CdLi2SiS4 (Pmn21) by r²SCAN -> average net Bader charge per Li atom 0.89 e, average net Bader charge per Cd atom 0.96 e, average net Bader charge per Si atom 2.72 e, average net Bader charge per S atom -1.36 e
Ga9Mg2Sr3 (Immm) by r²SCAN -> average net Bader charge per Sr atom 1.30 e, average net Bader charge per Mg atom 1.46 e, average net Bader charge per Ga atom -0.76 e
C16H10F4I2N6O2 (P-1) by r2SCAN+rVV10 -> average net Bader charge per C atom 0.61 e, average net Bader charge per H atom 0.26 e, average net Bader charge per O atom -1.25 e, average net Bader charge per N atom -1.30 e, average net Bader charge per I atom 0.29 e, average net Bader charge per F atom -0.69 e
PaMnPb2S5 (Cmc21) by r²SCAN -> average net Bader charge per Pb atom 1.11 e, average net Bader charge per Mn atom 1.20 e, average net Bader charge per Pa atom 2.22 e, average net Bader charge per S atom -1.13 e
Bi3Pd4Sr2As (P-4m2) by r²SCAN -> average net Bader charge per Sr atom 1.45 e, average net Bader charge per Pd atom -0.59 e, average net Bader charge per Bi atom -0.03 e, average net Bader charge per As atom -0.44 e
AgTlRbI3 (P21/m) by r2SCAN+rVV10 -> average net Bader charge per Rb atom 0.82 e, average net Bader charge per Tl atom 0.62 e, average net Bader charge per Ag atom 0.31 e, average net Bader charge per I atom -0.58 e
Y2Si4CN6 (P21/c) by r²SCAN -> average net Bader charge per Y atom 2.14 e, average net Bader charge per Si atom 3.10 e, average net Bader charge per C atom -2.94 e, average net Bader charge per N atom -2.29 e
SrNi4Si6 (I-42m) by r²SCAN -> average net Bader charge per Sr atom 1.27 e, average net Bader charge per Ni atom -0.55 e, average net Bader charge per Si atom 0.15 e
AlIr5 (Cmmm) by r²SCAN -> average net Bader charge per Ir atom -0.45 e, average net Bader charge per Al atom 2.27 e
Y2TmRb3O6 (C2/m) by r²SCAN -> average net Bader charge per Rb atom 0.81 e, average net Bader charge per Tm atom 2.14 e, average net Bader charge per Y atom 2.17 e, average net Bader charge per O atom -1.48 e
Pd2MgBa2 (C2/m) by r²SCAN -> average net Bader charge per Ba atom 1.09 e, average net Bader charge per Mg atom 1.30 e, average net Bader charge per Pd atom -1.74 e
La6Ir3Ge (P21/m) by r²SCAN -> average net Bader charge per La atom 1.30 e, average net Bader charge per Ir atom -1.99 e, average net Bader charge per Ge atom -1.80 e